Q: What does r2SCAN+SOC give for a Sn(Al) center in hexagonal Ti-Ir-Ni-Al compound Ti3Ir2NiAl3 (space group No. 189) (on 1 of 9 sublattice sites)?
A: The density of states within about 0.4 eV of the Fermi energy is 0.374 states/eV per atom.

Task: estimate the r²SCAN result for 4Ha-NbSe2.
Answer: density of states within about 0.4 eV of the Fermi energy 0.710 states/eV per atom

Task: estimate the OFR2 result for rhombohedral tungsten ruthenium germanide (WRu3Ge4) (space group No. 146).
Answer: density of states within about 0.4 eV of the Fermi energy 0.612 states/eV per atom

Q: What does HSE give for a neutral Nb-on-Ge antisite (next to 8 Nb and 2 Ta) in TaNb4Ge3 (space group C2/c) (32-atom cell)?
A: The density of states within about 0.4 eV of the Fermi energy is 0.460 states/eV per atom.

Q: What does vdW-DF-cx give for rhombohedral ordered Sr0.75Ca0.25Al2 (space group No. 160)?
A: The density of states within about 0.4 eV of the Fermi energy is 0.548 states/eV per atom.

Task: estimate the r²SCAN result for a Ti(Hf) center (site 2 of 2) in rhombohedral hafnium zirconium tungsten carbide (Hf2Zr2WC5) (space group No. 160) (doped with 25% titanium).
Answer: density of states within about 0.4 eV of the Fermi energy 0.210 states/eV per atom

Q: What does GGA-PBEsol give for Nb substituting for Ir in CrIr3 (space group Pm-3m) (8.33% Nb)?
A: The density of states within about 0.4 eV of the Fermi energy is 0.873 states/eV per atom, the spin polarization ratio near the Fermi energy is 26.21 %, the total magnetization of the cell is 4.445 Bohr magnetons and the maximum atom-resolved spin moment is 1.462 Bohr magnetons.

Q: What does r²SCAN give for triclinic Au-Al compound Au5Al2 (space group No. 2)?
A: The density of states within about 0.4 eV of the Fermi energy is 0.268 states/eV per atom.

Q: What does DFT-LDA give for a neutral Zr(Hf) center in tetragonal Hf-Zr-Zn compound HfZr2Zn3 (space group No. 123) (simulation box of 24 atoms)?
A: The density of states within about 0.4 eV of the Fermi energy is 0.516 states/eV per atom.

Task: estimate the vdW-DF2 result for an Ir(Co) center in tetragonal Co-Pt compound CoPt3 (space group No. 139) (on 1 of 8 sublattice sites).
Answer: density of states within about 0.4 eV of the Fermi energy 1.328 states/eV per atom, spin polarization ratio near the Fermi energy -19.39 %, total magnetization of the cell 18.68 Bohr magnetons and maximum atom-resolved spin moment 1.811 Bohr magnetons

Task: estimate the rev-vdW-DF2 result for a neutral H(i) center in tetragonal Nb-Pt-Sn compound NbPt6Sn (space group No. 123) (simulation box of 32 atoms).
Answer: density of states within about 0.4 eV of the Fermi energy 0.614 states/eV per atom

Task: estimate the BEEF-vdW result for Pb substituting for Al in LaYAl2 (space group Fm-3m) (1 in 16).
Answer: density of states within about 0.4 eV of the Fermi energy 0.513 states/eV per atom

Task: estimate the GGA-PBEsol result for tetragonal Ta-Mn-Ga compound TaMnGa2 (space group No. 123).
Answer: density of states within about 0.4 eV of the Fermi energy 0.529 states/eV per atom, spin polarization ratio near the Fermi energy -4.20 % and maximum atom-resolved spin moment 2.763 Bohr magnetons

Task: estimate the r²SCAN result for a Co(Ti) center (site 5 of 6) in triclinic titanium oxide (Ti5O9) (space group No. 2) (on 1 of 10 sublattice sites).
Answer: density of states within about 0.4 eV of the Fermi energy 0.352 states/eV per atom, spin polarization ratio near the Fermi energy 22.13 %, total magnetization of the cell 4.809 Bohr magnetons and maximum atom-resolved spin moment 2.582 Bohr magnetons

Task: estimate the r²SCAN result for monoclinic B5CSi4Ti10 (space group No. 6).
Answer: density of states within about 0.4 eV of the Fermi energy 0.438 states/eV per atom and mixing energy relative to Ti5C3Si2 and Ti5B3Si2 in the R-3m structure -4.107 meV per atom

Task: estimate the BEEF-vdW result for tetragonal V-Ni compound V4Ni5 (space group No. 139).
Answer: density of states within about 0.4 eV of the Fermi energy 1.193 states/eV per atom

Q: What does HISS give for Cu substituting for Pt in Ca3Pt6PdB2 (space group C2/m) (1 in 18)?
A: The density of states within about 0.4 eV of the Fermi energy is 0.173 states/eV per atom.

Q: What does r2SCAN+D4 give for a neutral V(Bi) center (site 1 of 2) in tetragonal calcium bismuth sulfide (Ca8Bi5S) (space group No. 82) (simulation box of 28 atoms) (remark: doubtful: the average over energy may be far from the value at the Fermi level itself, and can even change the other way)?
A: The density of states within about 0.4 eV of the Fermi energy is 0.105 states/eV per atom.

Q: What does GGA-PBEsol give for a neutral C vacancy (site 1 of 2) in Ta5C2N3 (space group Cm) (30-atom cell)?
A: The density of states within about 0.4 eV of the Fermi energy is 0.409 states/eV per atom.

Q: What does BEEF-vdW give for Ta substituting for Nb (site 1 of 5) in TiNb10 (space group C2/m) (1 in 30)?
A: The density of states within about 0.4 eV of the Fermi energy is 1.488 states/eV per atom.

Task: estimate the r²SCAN result for hexagonal Y-Au-Al compound YAu2Al3 (space group No. 191).
Answer: density of states within about 0.4 eV of the Fermi energy 0.252 states/eV per atom

Q: What does HSE give for a Ga(In) center in D019 InTi3 (on 1 of 6 sublattice sites)?
A: The density of states within about 0.4 eV of the Fermi energy is 0.651 states/eV per atom.

Q: What does HISS give for LaYGaAl (space group F-43m)?
A: The density of states within about 0.4 eV of the Fermi energy is 0.324 states/eV per atom.

Task: estimate the vdW-DF3-opt2 result for a neutral V(Ta) center (next to 3 C and 3 N) in trigonal CNTa2 (space group No. 164) (simulation box of 32 atoms).
Answer: density of states within about 0.4 eV of the Fermi energy 0.435 states/eV per atom